Crystal & Space group & Case & Functional & Remark & Result \\
\hline
zircon-type hafnium orthosilicate & - & nitrogen replacing oxygen adjacent to fluorine replacing oxygen, defect charge of 0 & r²SCAN & such values missed their lab check, which had only other elements & initial-state Hf 4f core-level binding energy shift relative to the pristine crystal for an atom 2.0 Å from the defect center -0.28 eV; initial-state Hf 4f core-level binding energy shift relative to the pristine crystal for an atom 3.3 Å from the defect center -0.45 eV; initial-state Hf 4f core-level binding energy shift relative to the pristine crystal for an atom 3.4 Å from the defect center 0.28 eV \\
amorphous In-Zn oxide (In:Zn = 2:1) & - & O atom (bonded to 3 In and 2 Zn; 3.30 Å from the defect) at an O vacancy (charge +2; the missing O was bonded to 3 In and 1 Zn; nearest metals In at 2.0 Å, Zn at 2.4 Å, In at 2.5 Å, In at 2.6 Å and Zn at 3.2 Å) & HSE06 on r2SCAN geometries & such values missed their lab check; a learned potential made the glass & NQCC C_Q for ¹⁷O -2.41 MHz \\
IGZO (InGaZnO$_4$) & P2/m, no. 10 & oxygen interstitial adjacent to an oxygen interstitial, ordered cation arrangement, net magnetization 1 μB (q = +1), 0 μB (q = 0) & HSE & one charge is never the lowest (negative U); the pair isn't bound at some charges; one vibration describes it poorly; from an extrapolated curve; such values missed their lab check & Huang–Rhys factor S for relaxation in charge state +1 from the geometry of charge state 0 45 \\
a-In-Ga-O (cation ratio In:Ga = 1:5) & - & In atom (bonded to 6 O; to 5 O without the defect; 3.71 Å from the defect) at an O vacancy (charge 0; the missing O was bonded to 3 Ga; nearest metals Ga at 1.5 Å, Ga at 1.5 Å, Ga at 3.4 Å, Ga at 3.7 Å and Ga at 3.7 Å) & HSE06 on r2SCAN geometries & such values missed their lab check, which had only other elements; a learned potential made the glass; includes a lasting rearrangement of the glass & C_Q(¹¹⁵In) 197 MHz \\
wurtzite aluminum nitride & - & titanium replacing aluminum adjacent to lithium replacing aluminum, charge -2, spin 1/2, about Cs symmetry, nucleus: Ti with 4 N at 1.86 to 2.16 Å, part of the defect and with the most spin & r2SCAN on HSE06 geometries & transition-metal guests' couplings missed their lab check; the orbital term is left out, and may be large; in a test radical the isotropic part was over 25% off the all-electron value & ⁴⁷Ti anisotropic hyperfine coupling b (A∥ = a + 2b) 14.4 MHz \\
Ti(CH3CH(CH3)O)4 adsorbed on Si-terminated C54-TiSi2(111) precovered with 4.4 I per nm² & - & 1.82 nm² cell & rev-vdW-DF2 & this method missed its lab check on clean surfaces; it binds differently on the clean surface & change in adsorption energy relative to the clean surface (positive = weaker binding) 1.16 eV \\
a-InGaZnO (In:Ga:Zn = 2:1:1) & - & O atom (bonded to 4 In; 2.79 Å from the defect) at an O vacancy with one H 2.6 Å away (charge -1; as H on metal; the missing O was bonded to 2 In and 2 Zn; the metals nearest to the vacant site are Zn at 1.6 Å, In at 1.9 Å, In at 2.1 Å, Zn at 2.5 Å and Zn at 3.5 Å) & r²SCAN & such values missed their lab check; a learned potential made the glass; metals trap two of the electrons, and in HSE06 such forms are almost never as stable as charge +1 & NQCC C_Q for ¹⁷O 2.29 MHz; asymmetry parameter η of the electric field gradient tensor 0.76 \\
Q³ α-cristobalite SiO$_2$(101) surface (4.9 SiOH nm⁻²) & - & gain peak (mostly the bend of OH bonded to Hf and Si) in the infrared difference spectrum (after less before, reacting groups only, field normal to the surface, 20 cm-1 line width) of the step O-SiMe3* + HfCl4 → O-HfCl3* + SiMe3Cl (earlier: SiMe3(NMe2) binds at O-H and loses NMe2 as HNMe2), cell covering 1.6 square nanometres & r2SCAN+rVV10 & not checked against measurements; the product may have lower forms & IR intensity gain per cell, expressed as a single line of equal peak height 140 km/mol \\